Computed values

With harmonic transition-state theory on optB88-vdW//rev-vdW-DF2, we obtain for the reaction Ru(C2H4)Cp(CO)2* → RuCp(CO)2* + C2H4* on Ru(0001) (remark: the same calculation in rev-vdW-DF2 missed its lab check on barriers; a ligand is bound by another atom than usual; an adsorbate's ring lies on the surface, and has nearly left its metal; the path may rise further; only an estimate, as no saddle converged) a log10(kf/s⁻¹) at 200 °C of 6.3, a log10(kf/s⁻¹) at 300 °C of 7.4 and a log10(kf/s⁻¹) at 400 °C of 8.1. Calculations on the reaction Al(N(CH3)2)(Cp)* → Al(Cp)* + N(CH3)2* on Al-terminated NiAl(100) with harmonic transition-state theory on r2SCAN+rVV10//rev-vdW-DF2 (remark: the same calculation in rev-vdW-DF2 missed its lab check on barriers; an adsorbate's ring lies on the surface, and has nearly left its metal) yield a log10(kf/s⁻¹) at 200 °C of 1.4, a log10(kf/s⁻¹) at 300 °C of 3.4, a log10(kf/s⁻¹) at 400 °C of 4.9 and a lg(k_rev/s⁻¹) at 300 °C, site-normalised, unit coverages of 4.9. With harmonic transition-state theory on rev-vdW-DF2, we obtain for bond scission in (CH₃)₂NNH₂* to give N(CH₃)₂* and NH₂* on Ir(111) with a pre-existing PF₃ adlayer of density 2.9 nm⁻² (supercell area of 1.03 nm²) (remark: this method missed its lab check on clean surfaces' barriers; may be too fast, as any rise to the separated fragments isn't counted) a log10(kf/s⁻¹) at 200 °C of 11.2, a log10(kf/s⁻¹) at 300 °C of 11.6 and a log10(kf/s⁻¹) at 400 °C of 11.9. Calculations on AlBrI₂* → AlBrI* + I* over the clean Al-terminated D023-ZrAl₃(110) surface with harmonic transition-state theory on r2SCAN+rVV10//rev-vdW-DF2 (remark: the same calculation in rev-vdW-DF2 missed its lab check on barriers; the saddle is mainly another motion than the bond's breaking) yield a log10(kf/s⁻¹) at 200 °C of 11.9, a log10(kf/s⁻¹) at 300 °C of 12.0, a log10(kf/s⁻¹) at 400 °C of 12.0, a lg(k_rev/s⁻¹) at 300 °C, site-normalised, unit coverages of 10.3 and a reactive sticking coefficient at 300 °C (log10) of 0.0. Calculations on the formation of Ta(NH₂)I₂* and HI* from Ta(NH₂)I₃* and H* on the nitrogen-terminated (10-11) facet of ε-TaN with harmonic transition-state theory on rev-vdW-DF2 (remark: this method missed its lab check on barriers; the path's real top is probably higher; only an estimate, as no saddle converged) yield a log10 of the forward reaction rate per site in s⁻¹ at unit coverages and 200 °C of -9.4, a log10 of the forward reaction rate per site in s⁻¹ at unit coverages and 300 °C of -5.5, a log10 of the forward reaction rate per site in s⁻¹ at unit coverages and 400 °C of -2.7 and a lg(k_rev/s⁻¹) at 300 °C, site-normalised, unit coverages of 11.1. With harmonic transition-state theory on r2SCAN+rVV10//rev-vdW-DF2, we obtain for the conversion of Ti(cyclo[CCHCHCHCH])* to Ti* and cyclo[CCHCHCHCH]* on TiN(100) with both N and Ti in the terminating layer (remark: the same calculation in rev-vdW-DF2 missed its lab check on barriers) a log10(kf/s⁻¹) at 200 °C of -20.0, a log10(kf/s⁻¹) at 300 °C of -14.1, a log10(kf/s⁻¹) at 400 °C of -9.9 and a lg(k_rev/s⁻¹) at 300 °C, site-normalised, unit coverages of 9.8. With harmonic transition-state theory on optB88-vdW//rev-vdW-DF2, we obtain for the reaction SiH3N(CH3)2* → N(CH3)2* + SiH3* on Si-terminated MnP-type RhSi(011) (axes b < a < c) precovered with 3.8 PF3 per nm² (supercell area of 1.58 nm²) (remark: the same calculation in rev-vdW-DF2 missed its lab check on clean surfaces' barriers; the layer rearranges into a higher form than its reference, and a lower one may exist; an adsorbed state may be short-lived; it may split as it lands; the barrier may be far too high, as the path may not begin at the reactant's lowest pose; only an estimate, as no saddle converged; may be too fast, as any rise to the separated fragments isn't counted) a log10(kf/s⁻¹) at 200 °C of 8.9, a log10(kf/s⁻¹) at 300 °C of 9.6 and a log10(kf/s⁻¹) at 400 °C of 10.1. Calculations on the reaction Si₂Cl₆* → SiCl₂SiCl₃* + Cl* on Ni-terminated δ-Ni₂Si(100) (axes b < a < c) precovered with 1.9 CH₂CHCH₂ per nm² (supercell area of 1.05 nm²) with harmonic transition-state theory on r2SCAN+rVV10//rev-vdW-DF2 (remark: the same calculation in rev-vdW-DF2 missed its lab check on clean surfaces' barriers; the saddle is mainly another motion than the bond's breaking; may be too fast, as any rise to the separated fragments isn't counted) yield a log10(kf/s⁻¹) at 200 °C of 9.4, a log10(kf/s⁻¹) at 300 °C of 9.9 and a log10(kf/s⁻¹) at 400 °C of 10.3. Calculations on Co(tmeda)Cl₂* + SiH₃* → Co(tmeda)Cl* + SiH₃Cl* on CoSi₂(111) (Si-terminated) (tmeda: tetramethylethylenediamine) with harmonic transition-state theory on RPBE//rev-vdW-DF2 (remark: only an estimate, as no saddle converged) yield a log10 of the forward reaction rate per site in s⁻¹ at unit coverages and 200 °C of 7.0, a log10 of the forward reaction rate per site in s⁻¹ at unit coverages and 300 °C of 7.8 and a log10 of the forward reaction rate per site in s⁻¹ at unit coverages and 400 °C of 8.3. With harmonic transition-state theory on RPBE//rev-vdW-DF2, we obtain for the surface reaction MoF₅(ads) + SiH₃(ads) → MoF₄(ads) + SiH₃F(ads) on Si-terminated Mo₅Si₃(110) a log10 of the forward reaction rate per site in s⁻¹ at unit coverages and 200 °C of -2.8, a log10 of the forward reaction rate per site in s⁻¹ at unit coverages and 300 °C of 0.0, a log10 of the forward reaction rate per site in s⁻¹ at unit coverages and 400 °C of 2.1 and a lg(k_rev/s⁻¹) at 300 °C, site-normalised, unit coverages of -2.6. Calculations on the reaction Co(CO)2* → Co(CO)* + CO* on Al/Co-terminated CoAl(110) precovered with 5.5 AlCl per nm² (0.91 nm² cell) with harmonic transition-state theory on r2SCAN+rVV10//rev-vdW-DF2 (remark: the same calculation in rev-vdW-DF2 missed its lab check on clean surfaces' barriers; the layer rearranges into a higher form than its reference, and a lower one may exist; no saddle, as the path falls straight to the products; the slab's lower magnetic state isn't used) yield a log10(kf/s⁻¹) at 200 °C of 13.0, a log10(kf/s⁻¹) at 300 °C of 13.1 and a log10(kf/s⁻¹) at 400 °C of 13.0. Calculations on the reaction HfHCpCl* → HfH(Cp)* + Cl* on Hf/N-terminated HfN(100) with harmonic transition-state theory on RPBE//rev-vdW-DF2 yield a log10(kf/s⁻¹) at 200 °C of 3.3, a log10(kf/s⁻¹) at 300 °C of 4.9, a log10(kf/s⁻¹) at 400 °C of 6.1 and a lg(k_rev/s⁻¹) at 300 °C, site-normalised, unit coverages of 6.9. With harmonic transition-state theory on r2SCAN+rVV10//rev-vdW-DF2, we obtain for the reaction Mo((CH3)3CN)2Cl2* → Mo(CH3C(CH2)(CH3)N)((CH3)3CN)Cl2* + H* on Mo(110) precovered with 11.4 H per nm² (supercell area of 1.75 nm²) (remark: the same calculation in rev-vdW-DF2 missed its lab check on clean surfaces' barriers; may be too fast, as any rise to the separated fragments isn't counted) a log10(kf/s⁻¹) at 200 °C of 5.1, a log10(kf/s⁻¹) at 300 °C of 6.4, a log10(kf/s⁻¹) at 400 °C of 7.4 and a log10 of the reactive sticking coefficient at 300 °C, neglecting site blocking by the layer of 0.0. Calculations on the fragmentation of surface-bound SiH₃CH₃ into CH₃ and SiH₃ adsorbates on Si-terminated TaSi₂(10-12) after preadsorption of 6.5 × 10¹⁴ I atoms/cm² (supercell area of 1.53 nm²) with harmonic transition-state theory on rev-vdW-DF2 (remark: this method missed its lab check on clean surfaces' barriers; the surface itself rearranges; an adsorbed state may be short-lived; the barrier may be far too high, as the path may not begin at the reactant's lowest pose; the search may have missed a lower arrangement of the layer; only an estimate, as no saddle converged) yield a log10(kf/s⁻¹) at 200 °C of -10.1, a log10(kf/s⁻¹) at 300 °C of -6.7 and a log10(kf/s⁻¹) at 400 °C of -4.3. With harmonic transition-state theory on RPBE//rev-vdW-DF2, we obtain for the MoSi₂(112) surface reaction SiHCl₃* → SiHCl₂* + Cl* (tetragonal structure, Si-terminated slab, 16.9 at./nm² of preadsorbed Si) (supercell area of 1.24 nm²) (remark: the surface itself rearranges; the layer rearranges into a lower form than its reference; the layer has a lower arrangement that the search missed; counts from the reactant's rearranged layer; the top may be too high, as its layer is in a higher form than the reactant's; the reactant is unbound in this method, so this means little) a log10(kf/s⁻¹) at 200 °C of 5.0, a log10(kf/s⁻¹) at 300 °C of 6.3 and a log10(kf/s⁻¹) at 400 °C of 7.1. Calculations on the reaction Sc(Me-amd)Cp2* → Sc(Me-amd)(Cp)* + (Cp)* on Al/Sc-terminated Al3Sc(111) precovered with 15.3 Al per nm² (2.03 nm² cell, Me-amd: N,N'-dimethylacetamidinate) with harmonic transition-state theory on r2SCAN+rVV10//rev-vdW-DF2 (remark: the same calculation in rev-vdW-DF2 missed its lab check on clean surfaces' barriers; the surface itself rearranges; the layer rearranges into a higher form than its reference, and a lower one may exist; the path may rise further; only an estimate, as no saddle converged; may be too fast, as any rise to the separated fragments isn't counted) yield a log10(kf/s⁻¹) at 200 °C of 1.7, a log10(kf/s⁻¹) at 300 °C of 3.4, a log10(kf/s⁻¹) at 400 °C of 4.6 and a reactive sticking coefficient at 300 °C (log10) of -8.3.